monoclinic BaGa2O4 in P21 | r2SCAN | net spin moment: 0.00 Bohr magnetons per atom